crystal; case; theory; remark; smallest-magnitude principal value of the ²⁷Al hyperfine tensor [MHz]; intermediate-magnitude principal component of A(²⁷Al) [MHz]; principal ²⁷Al hyperfine coupling of largest magnitude [MHz]
w-AlN; S-S pair (S(N)–S(N)), charge -1, spin 1/2, about Cs symmetry, nucleus: Al with 4 N at 1.88 to 1.91 Å, 3.27 Å from the atom with the most spin; HSE; the isotropic part lacks core polarization; 34.9; 35.0; 39.3